First-principles data

Q: What does DFT-PBEsol give for TaHfWC3 (I4mm)?
A: The N(E) within ~0.2 eV of E$_{F}$ is 0.326 states/eV per atom, the VRH shear modulus G is 206.1 GPa, the Young's modulus (Voigt–Reuss–Hill average) is 511.4 GPa, the single-crystal elastic constant C11 is 581.7 GPa, the single-crystal elastic constant C12 is 273.4 GPa and the single-crystal elastic constant C13 is 129.0 GPa.

Q: What does DFT-PBE give for cubic RuRhAgCu (F$\bar{4}$3m)?
A: The N(E) within ~0.2 eV of E$_{F}$ is 1.432 states/eV per atom, the mean Fermi speed is 2.299 10⁵ m/s, the spin polarization near the Fermi level is 25.48 % and the maximum spin magnetic moment on a single atom is 0.770 μB.

Q: What does DFT-PBE give for cubic Laves phase HfW$_{2}$ (+1% uniaxial strain along [111])?
A: The N(E) within ~0.2 eV of E$_{F}$ is 0.434 states/eV per atom, the strain-induced change in total energy is 1.512 meV atom⁻¹ and the uniaxial normal stress (compression negative) is 2.687 GPa.

Q: What does DFT (LDA) give for TiAl3 (P4/mmm)?
A: The N(E) within ~0.2 eV of E$_{F}$ is 0.771 states/eV per atom.

Task: estimate the DFT-PBEsol result for hexagonal TiMoZrC (P6$_{3}$mc).
Answer: N(E) within ~0.2 eV of E$_{F}$ 1.145 states/eV per atom

Q: What does DFT (LDA) give for LaCu2 (P6/mmm) (+0.8% uniaxial strain along [0001])?
A: The N(E) within ~0.2 eV of E$_{F}$ is 0.587 states/eV per atom, the mean Fermi speed is 5.592 10⁵ m/s, the strain-induced change in total energy is 0.270 meV atom⁻¹ and the uniaxial normal stress (compression negative) is 0.443 GPa.

Task: estimate the DFT-PBE result for C54-titanium disilicide (+0.75% uniaxial strain along [010]).
Answer: N(E) within ~0.2 eV of E$_{F}$ 0.374 states/eV per atom, strain-induced change in total energy 0.691 meV atom⁻¹ and uniaxial normal stress (compression negative) 2.213 GPa

Task: estimate the DFT (LDA) result for cubic LiNi$_{2}$Si (Fm$\bar{3}$m).
Answer: N(E) within ~0.2 eV of E$_{F}$ 0.563 states/eV per atom and mean Fermi speed 5.277 10⁵ m/s